Calculated properties

According to BLYP, WMoGe2Si2 (Cm) has a DOS near E_F (about ±0.4 eV) of 0.206 states/eV per atom.

At the PET-MAD-S 1.6 (machine-learned potential) level, In3Al3PSb5 (P3m1) (remark: without LO-TO splitting) shows an ω_max(Γ) of 358 cm⁻¹.